cubic SiC (3C, F-43m) with 3.12% of the silicon atoms replaced by cadmium (1.5×10²¹ cm⁻³), periodically repeated neutral dopants, lattice constants fixed at the undoped r2SCAN values, no SOC
functional: r²SCAN
remark: not checked against measurements; the valence band edge is ill-defined
calculated mean energy of the second-lowest minority-spin impurity band in the gap (above the valence band edge): 0.71 eV
calculated bottom of the second-lowest minority-spin impurity band in the gap (above the valence band edge): 0.61 eV
calculated top of the second-lowest minority-spin impurity band in the gap (above the valence band edge): 0.81 eV
filling of the second-lowest minority-spin impurity band in the gap: 4 %
share on Cd of the second-lowest minority-spin impurity band in the gap: 18 %
share on Cd's neighbors of the second-lowest minority-spin impurity band in the gap: 38 %

AlN (P63mc) with C on 2.78% of the Al sites (1.3×10²¹ cm⁻³), periodic array of neutral dopants, at the undoped r2SCAN lattice, site symmetry m, no spin-orbit coupling
functional: HSE06 on r²SCAN geometries
remark: not checked against measurements
calculated mean energy of the second-lowest minority-spin impurity band in the gap (above the valence band edge): 5.45 eV
calculated bottom of the second-lowest minority-spin impurity band in the gap (above the valence band edge): 5.30 eV
calculated top of the second-lowest minority-spin impurity band in the gap (above the valence band edge): 5.52 eV
filling of the second-lowest minority-spin impurity band in the gap: 0.0 %
share on C of the second-lowest minority-spin impurity band in the gap: 45 %
share on C's neighbors of the second-lowest minority-spin impurity band in the gap: 11 %

cubic BN (F-43m) with Ge/(Ge+N) = 6.25% (5.3×10²¹ cm⁻³), periodically repeated neutral impurity with -43m point symmetry, at the pure host's r2SCAN lattice constants, SOC not included
functional: TASK on r²SCAN geometries
remark: not checked against measurements; another form is close in energy, and other methods may prefer it; its carriers are neither clearly free nor bound; the valence band edge is ill-defined
calculated mean energy of the second-lowest minority-spin impurity band in the gap (above the valence band edge): 2.15 eV
calculated bottom of the second-lowest minority-spin impurity band in the gap (above the valence band edge): 1.69 eV
calculated top of the second-lowest minority-spin impurity band in the gap (above the valence band edge): 2.62 eV
filling of the second-lowest minority-spin impurity band in the gap: 53 %
share on Ge of the second-lowest minority-spin impurity band in the gap: 35 %
share on Ge's neighbors of the second-lowest minority-spin impurity band in the gap: 27 %